At the DFT-r2SCAN level, an O atom (bonded to 1 In and 3 Zn; to 1 In and 2 Zn without the defect; 2.68 Å from the defect) at interstitial H (charge -1; as H on metal; nearest metals Ga at 1.6 Å, In at 2.1 Å, Zn at 2.6 Å, Zn at 3.2 Å and Zn at 3.3 Å) in amorphous InGaZnO4 (cooled at 3 K/ps) (remark: not checked against measurements; a learned potential made the glass; usually not the lowest form at this charge; includes a lasting rearrangement of the glass; without the cell's charged background, about 0.2 eV higher per unit of positive charge; with the core hole its sign may differ) shows an initial-state chemical shift of the O 1s binding energy from its mean in the defect-free film of 0.10 eV and a ΔEB(O 1s, initial state) with respect to the same site in the defect-free cell of 0.36 eV.